Crystal & Space group & Theory & Calculated E$_{g}$ [eV] & experiment \\
\hline
tin monoxide (SnO) & P2$_{1}$3 & r2SCAN & 2.46 & SnO (P4/nmm): band gap 0.7 eV (indirect, approximate) \\